r²SCAN run on Σ3(110)/(114)[1-10] asymmetric tilt boundary of body-centered cubic iron (remark: r2SCAN probably overstates its magnetism; a lower structure may exist) finished: shortest Fe-Fe distance = 2.36 angstrom